First-principles data

Compound, Symmetry, Case, Method, Remark, Result
ZrO₂ (zirconium oxide), #29, Cd incorporated on the Zr sublattice, DD-RSH-CAM, this charge state isn't settled, "r_min(Cd–O), charge state q = +2 2.17 angstrom; Cd displacement from the ideal lattice site, charge state +2 0.16 angstrom; r_min(Cd–O), charge state q = +1 2.13 angstrom; Cd displacement from the ideal lattice site, charge state +1 0.13 angstrom; r_min(Cd–O), charge state q = 0 2.13 angstrom; Cd displacement from the ideal lattice site, charge state 0 0.10 angstrom"
Aurivillius-phase SrBi2Ta2O9, Cmc21, Cd on Bi's site, DD-RSH-CAM, this charge state isn't settled, "r_min(Cd–O), charge state q = +1 2.16 angstrom; Cd displacement from the ideal lattice site, charge state +1 0.24 angstrom; r_min(Cd–O), charge state q = -1 2.22 angstrom; Cd displacement from the ideal lattice site, charge state -1 0.13 angstrom"
α-quartz silicon dioxide, #154, Cd incorporated on the Si sublattice, HSE06, this charge state isn't settled, "r_min(Cd–O), charge state q = +3 2.10 angstrom; Cd displacement from the ideal lattice site, charge state +3 2.23 angstrom; r_min(Cd–O), charge state q = +2 2.02 angstrom; Cd displacement from the ideal lattice site, charge state +2 2.10 angstrom; r_min(Cd–O), charge state q = +1 1.96 angstrom; Cd displacement from the ideal lattice site, charge state +1 1.09 angstrom"
ferroelectric orthorhombic hafnium dioxide, -, Cd incorporated on the Hf sublattice, r²SCAN, this charge state isn't settled, "r_min(Cd–O), charge state q = +1 2.12 angstrom; Cd displacement from the ideal lattice site, charge state +1 0.08 angstrom"
sapphire (aluminium oxide), -, Cd incorporated on the Al sublattice, DD-RSH-CAM, this charge state isn't settled, "r_min(Cd–O), charge state q = -3 2.18 angstrom; Cd displacement from the ideal lattice site, charge state -3 0.35 angstrom"
MgO (magnesia), #225, Cd incorporated on the Mg sublattice, HSE06, this charge state isn't settled, "r_min(Cd–O), charge state q = +2 2.13 angstrom; Cd displacement from the ideal lattice site, charge state +2 0.00 angstrom; r_min(Cd–O), charge state q = 0 2.22 angstrom; Cd displacement from the ideal lattice site, charge state 0 0.00 angstrom"
cubic yttrium(III) oxide, -, "Cd incorporated on the Y sublattice, on the 8a site with 6 O neighbours at a mean 2.28 Å", DD-RSH-CAM, this charge state isn't settled, "r_min(Cd–O), charge state q = +1 2.21 angstrom; Cd displacement from the ideal lattice site, charge state +1 0.35 angstrom; r_min(Cd–O), charge state q = -1 2.36 angstrom; Cd displacement from the ideal lattice site, charge state -1 0.01 angstrom; r_min(Cd–O), charge state q = -3 2.64 angstrom; Cd displacement from the ideal lattice site, charge state -3 0.76 angstrom"
ZnInGaO₄ (IGZO), #160, Cd incorporated on the Ga sublattice, HSE06, -, "r_min(Cd–O), charge state q = 0 2.08 angstrom; Cd displacement from the ideal lattice site, charge state 0 0.01 angstrom; r_min(Cd–O), charge state q = -1 2.14 angstrom; Cd displacement from the ideal lattice site, charge state -1 0.05 angstrom"